YRu4P2 (P42/mnm), (001) surface, 7.5 Å film
functional: r²SCAN-L
computed band gap: 0.00 eV

Ti3Ga (Pmmn), (100) surface, 4.6 Å film
functional: MS-B86bl
computed band gap: 0.00 eV

Ga6As5Sb (Cm)
functional: DFT (LDA)
remark: doubtful: the gap is so narrow that the bands may be crossed or inverted
computed band gap: 0.06 eV

Hf2ZrTiN4 (11-20) surface (P3m1, #156), slab thickness = 7.7 Å
functional: hybrid DFT (HSE06)
computed band gap: 0.00 eV

LaPdIn (10-10) surface (P-62m, #189), slab thickness = 6.6 Å
functional: DFT (r2SCAN)
computed band gap: 0.00 eV

gadolinium(III) telluride (Gd2Te3) (Pnma, #62), (100) facet, slab thickness = 11.9 Å
functional: hybrid DFT (HSE06)
computed band gap: 0.98 eV

AgSbSe3 (C2/m, #12)
functional: HSE12s
computed band gap: 0.00 eV

Ti5Rh4Pt (110) surface (P4/mmm, #123), slab thickness = 4.1 Å
functional: hybrid DFT (HSE06)
computed band gap: 0.00 eV

Sr4Pd8Bi3Sb (Fmm2, #42)
functional: DFT (PBEsol)
computed band gap: 0.00 eV

RbC (010) surface (Pnma, #62), slab thickness = 7.0 Å
functional: hybrid DFT (HSE06)
computed band gap: 3.03 eV

Ag5Sn, thin (010)-oriented layer, ≈9-Å-thick layer, film plane {110} in the underlying cubic frame, outermost Ag exchanged for Cu
functional: hybrid DFT (HSE06)
computed band gap: 0.00 eV

Ru8Ge (C2/m, #12)
functional: SOGGA
computed band gap: 0.00 eV

TiVO4 (110) surface (Pmma, #51), slab thickness = 6.6 Å
functional: WC
computed band gap: 0.00 eV

Rb2CdF2Cl2 (100) surface (I4/mmm, #139), slab thickness = 6.9 Å
functional: hybrid DFT (HSE06)
computed band gap: 4.91 eV

Sr4GaBi (C2/c), (001) surface, 12.3 Å film
functional: HSE12
computed band gap: 0.26 eV

MgSc4Al5 (110) surface (P4/mmm, #123), slab thickness = 6.7 Å
functional: HSE12s
computed band gap: 0.00 eV

ordered Hg0.4Zn0.6Se (Imm2, #44)
functional: DFT (r2SCAN)
computed band gap: 0.60 eV

LaIrGe2, thin (001)-oriented layer, ~9 Å thick, outermost Ir replaced by Ni
functional: BLYP
computed band gap: 0.00 eV

W3Mo (P4/nmm), (100) surface, 6.3 Å film
functional: DFT (r2SCAN)
computed band gap: 0.00 eV

Rh2O3(II)-type ferric oxide (100) surface, slab thickness = 10.3 Å
functional: PBEsol+DMFT
computed band gap: 2.51 eV
experiment: Fe2O3 (hematite, R-3c): band gap 2.3 eV (298 K, n-type)

Ge2C3 (Cm, #8)
functional: optB86b-vdW
computed band gap: 0.59 eV

Ti8In (I4/mmm, #139)
functional: vdW-DF-cx
computed band gap: 0.00 eV

GeBiSbTe4 (Pm, #6), nanosheet, 1 layer thick
functional: GW (G0W0@r²SCAN)
computed band gap: 0.84 eV
experiment: bulk GeBiSbTe4 (trigonal, R-3m): band gap 0.2 eV

Co3Pd (100) surface (I4/mmm, #139), slab thickness = 7.2 Å
functional: hybrid DFT (HSE06)
computed band gap: 0.00 eV